Sr2Rh2GeSi (P4mm) | PET-OMat-S (machine-learned potential) | bulk modulus 54 GPa
Cs2K2HgSb2 (R-3m, #166) | DFT-PBEsol | bulk modulus 12 GPa
Cu7Cd (Fm-3m, #225) | SevenNet-0 (machine-learned potential) | bulk modulus 114 GPa
YMoN3 (Ama2, #40) | PET-OMAD-S (machine-learned potential) | bulk modulus 131 GPa